Simulation summary

HSE06 predicts that FeCaOTe (P21/m) ((001) biaxial strain, ε = +2%) has a net moment of 0.00 μB per atom.